Within rev-vdW-DF2, NH4Cl (P4/nmm) is found to have a formation energy per atom of -0.64 eV/atom. In the lab, NH4Cl (II, Pm-3m) shows a formation enthalpy of -75.18 kcal/mol (298 K).
Cu9Cd3SnSb3S13 (R3) (temperature: 300) was studied in Boltzmann equation in r2SCAN, where its orientation-averaged phonon thermal conductivity at 300 K from r²SCAN Boltzmann transport calculations equals 0.65 W/m-K, its κ_lat along the lowest-conductivity axis (T = 300 K, BTE, r²SCAN) equals 0.62 W/m-K, its anisotropy factor κ_lat(max)/κ_lat(min) at T = 300 K from the BTE with the r2SCAN meta-GGA equals 1.15, its mean relative phonon linewidth at 300 K (r2SCAN) equals 5.0 % and its relative coherence contribution to the lattice thermal conductivity at 300 K (r2SCAN) equals 35 %.
MgZnO2 (magnesium zinc oxide) (I4_1/amd) (start: r²SCAN) was studied in GW (G0W0 from r2SCAN), where its calculated band gap equals 4.46 eV. Measurements on Mg0.5Zn0.5O (alloy) find a band gap of 4.5 eV (film, metastable solid solution).
Zr4O5N2 (I4cm) was studied in r2SCAN meta-GGA, where its r2SCAN Boltzmann-transport lattice thermal conductivity κl along the best-conducting direction at 300 K equals 7.09 W/m-K.
Within r2SCAN meta-GGA, PbFCl-type YOCl is found to have a bulk modulus B0 of 78 GPa.
Within HSE06, on the structure from r2SCAN, GdAgO3 (Pbcm) is found to have a high-frequency dielectric constant (HSE06) of 5.62.
Cd2AuGaTe4 (cadmium gold gallium telluride) (I-42m) was studied in r2SCAN+rVV10, where its formation energy per atom equals -0.36 eV/atom.
The (301) surface of rutile CrO2 (P42/mnm) was studied in r2SCAN meta-GGA, where its vacuum work function equals 6.68 eV.